DFT results

Formula & Symmetry & Functional & Volume, as a learned potential alone relaxes it [Å³ per atom] & Formation energy, as a learned potential alone relaxes it [eV per atom] & Energy above rivals, as a learned potential alone relaxes it [meV per atom] \\
\hline
trigonal Li₃RhAl₂ & P3̄m1 & a learned potential, which relaxed it where DFT didn't & 14.28 & -0.431 & 47 \\